Simulation summary

Co1 Fe6 Rh2(112) surface [I4/mmm] by DFT (r2SCAN) -> γ_surf 2.59 J/m2
Cr4 P3 Sb2 [P2_1] by r2SCAN+rVV10 -> crystal density 5.65 g cm⁻³, energy above the convex hull of competing phases 93 meV/atom, atomization energy per atom 3.80 eV per atom, N(EF) 0.61 per eV per atom